{"formula": "ordered PtPdSi₀.₅Ge₀.₅", "sg": "P4mm", "case": "1 + 1 superlattice", "xc": "SCAN", "remark": "doubtful: it includes the strain energy of another functional's geometry", "energy of formation [eV/atom]": -0.65}
{"formula": "ordered Hf₀.₅Zr₀.₅NiAuSi₂", "sg": "P-4m2", "case": "1 + 1 superlattice", "xc": "r2SCAN-L", "remark": "doubtful: it includes the strain energy of another functional's geometry", "energy of formation [eV/atom]": -0.37}